| formula | symmetry | theory | V/N [Å³ per atom] |
|---|---|---|---|
| LiCa₄MnRu₂O₁₂ | P2₁/c | r2SCAN+U | 11.0 |
| Cr2SiB2 | P63/mmc | r2SCAN | 9.7 |
| Ru2SbS3 | C2/m | r2SCAN+rVV10 | 17.1 |
| ZnBe₄O₅ | I4̄ | r2SCAN | 7.7 |
| U₂As₃ | P4/nmm | PBE | 22.5 |
| ErRh₂Ge₂ | I4/mmm | PBE | 17.6 |
| BaNi₂F₆ | Fm3̄m | r2SCAN+U | 14.3 |
| Cs₂TiI₄Br₂ | I4/mmm | r2SCAN+rVV10 | 38.9 |
| LaAuPb | P63/mmc | r2SCAN | 27.8 |
| Cs2Pt3O4 | Fmmm | HSE06 | 21.1 |
| RbAg₂NbS₄ | Ama2 | r2SCAN+rVV10 | 27.0 |
| CsBaSb | P-62m | r2SCAN+rVV10 | 46.4 |
| CsCr2Cl4F3 | I41/amd | r2SCAN+U+rVV10 | 20.4 |
| TlSn₂SbO₈ | Imm2 | r2SCAN+rVV10 | 12.5 |
| Ra2MnPoO6 | Fm-3m | r2SCAN+U | 14.7 |
| LiNiPdSi | F4̄3m | r2SCAN | 11.7 |